Simulation summary

Calculations on an O atom (bonded to 2 Ga and 1 Zn; 3.74 Å from the defect) at interstitial H (charge +1; as a hydroxyl; nearest metals Ga at 2.3 Å, Ga at 2.7 Å, Zn at 2.7 Å, In at 2.8 Å and Zn at 3.0 Å) in amorphous InGaZnO₄ cooled from the melt at 270 K/ps with r2SCAN meta-GGA (remark: not checked against measurements; a learned potential made the glass; without the cell's charged background, about 0.2 eV higher per unit of positive charge; with the core hole its sign may differ) yield an initial-state O 1s binding energy relative to the average for oxygen in the defect-free film of 0.11 eV and an initial-state O 1s core-level shift (CLS) from the same atom's binding energy in the pristine structure of 0.04 eV.